DFT results

[MACE-MPA-0 (machine-learned potential)] Pt3Zn3Ge2 in Pm, substitutional In impurity at the Zn site (next to 5 Pt and 1 Zn), 1 in every 12 substituted (remark: doubtful: it relaxed to a cell whose proportions differ from the given one's by over 8%): substitution energy E_sub = 0.1 eV
[r2SCAN] titanium monosilicide (TiSi) in Cmmm, (010)-oriented surface, thickness t = 10.5 Å: workfunction = 3.6 eV